According to r2SCAN meta-GGA, alpha-copper(II) diphosphate in C2/c (at 300 K) has a frequency below which heat is carried (90%) of 245 cm-1. According to r2SCAN meta-GGA, ZrTi2Fe in P4/mmm has a Curie temperature of 627 K, a mean field temperature of 862 K, a Curie Weiss temperature of 862 K and a magnon bandwidth of 467 meV. According to r2SCAN meta-GGA, ordered Ba0.5Sr1.5Zn in C2/m has a magnetic moment of 0.02 μB/atom. According to r2SCAN+rVV10 with HSE06 band edges, I41md NbAs(001) on P-3m1 Ag2BaS2(10-11) (remark: this method failed a lab check: a barrier's change between two metals on one substrate) has an electron barrier of 1.30 eV and a hole barrier of 0.69 eV. According to r2SCAN meta-GGA, ScTiIrGa in P4mm has a field gradient Vzz (Ir) of -15.9 ×10²¹ V/m², a field gradient's asymmetry (Ir) of 0.00, a quadrupole coupling size (Ir) of 313 MHz and a highest NQR line (Ir) of 157 MHz. At the r2SCAN meta-GGA level, SrPtCuSb2 in P4/nmm shows a field gradient Vzz (Pt) of -11.3 ×10²¹ V/m² and a field gradient's asymmetry (Pt) of 0.00. At the r2SCAN meta-GGA level, LTO lanthanum copper oxide shows a Curie Weiss temperature of -229 K. At the r2SCAN meta-GGA level, Ba3Sr3Ag2Au in P-62m shows a field gradient Vzz (Au) of 2.96 ×10²¹ V/m² and a field gradient's asymmetry (Au) of 0.00.